## fcc Ir Σ5 (210)[001] symmetric tilt grain boundary with S segregant, solute in place of Ir, solute density per area 6.05 nm⁻²
DFT-r2SCAN results
shortest S–Ir interatomic distance: 2.25 Å
QTAIM (Bader) atomic charge of the S solute: -0.26 e
change in grain boundary normal expansion with respect to the clean boundary: -0.16 Å